Calculated properties

1. YSi2 (space group P6/mmm), +1.2% shear strain between [0001] and [1-100]: SevenNet-0 (machine-learned potential) lowest optical phonon at the zone centre (negative if imaginary) -49.45 cm⁻¹
2. Ti<sub>2</sub>Co (space group I4/mcm): DFT-HSE06 lowest optical phonon at the zone centre (negative if imaginary) 146.4 cm⁻¹
3. PbMg<sub>4</sub>SeTe<sub>4</sub> (space group I4/mmm), at 4 GPa: DFT-PBEsol lowest optical phonon at the zone centre (negative if imaginary) 31.10 cm⁻¹
4. C<sub>2</sub>HgN<sub>2</sub>Se<sub>2</sub> (space group P2<sub>1</sub>/c): PET-MAD-S 1.6+D3(BJ) (machine-learned potential) lowest optical phonon at the zone centre (negative if imaginary) 22.87 cm⁻¹